Formula	Space group	System	Method	Remark	Result	expt.
ordered Hf2.5Ti0.5Fe2Ni	I4/mmm	-	PET-OMat-S (machine-learned potential)	-	average volume per atom 15.2 A^3/atom	-
BaLuIn2	P4/mmm	-	r2SCAN+SOC	-	density of states N(E) averaged over approximately EF ± 0.2 eV 0.654 states/eV per atom; average vF 5.016 10⁵ m/s	-
famatinite (Cu3SbS4)	-	(100)-plane biaxial strain: +0.8%	DFT-HSE06	doubtful	calculated smallest direct gap 0.783 eV	unstrained Cu3SbS4 (famatinite, I-42m): band gap = 0.74 eV (298 K)
PbCd3Zn2Se6	Cm	-	DFT-r2SCAN	-	static dielectric constant ε0 12.2	-
ordered Cd0.6Mg0.4Se0.2Te0.8	R3m	-	DFT (LDA)	-	effective mass of electrons 0.11 m₀	-
MoAl	Cm	-	DFT-r2SCAN	-	avg. 1NN shell distance (Mo site) 2.820 Å	-
Sc4InSiC2	P-6m2	-	DFT-PBEsol	-	density of states N(E) averaged over approximately EF ± 0.2 eV 0.498 states/eV per atom; GH 63.14 GPa; aggregate Young's modulus Y (VRH) 156.2 GPa; c11 194.4 GPa; c12 63.70 GPa; c13 43.18 GPa	-
Au3BiSe4	C2/m	cell parameters taken from Ag3BiSe4	DFT-r2SCAN	-	density of states N(E) averaged over approximately EF ± 0.2 eV 0.269 states/eV per atom	-
Ag2Rh5	I4/mmm	+1% uniaxial strain along [001]	DFT-r2SCAN	without LO-TO splitting	highest-frequency Γ mode without LO–TO splitting 229 1/cm	-
BaSrZnAsSb	Pm	-	MACE-MPA-0 (machine-learned potential)	-	speed of sound (shear waves, polycrystal) 1.746 km s⁻¹; Debye temperature from elastic wave velocities 179.5 K	-
Pb2CdO2I2	C2/m	-	rVV10	-	effective mass of electrons 0.44 m₀	-
half-Heusler TiPtGe	F-43m	-	BEEF-vdW	-	average volume per atom 18.1 A^3/atom	-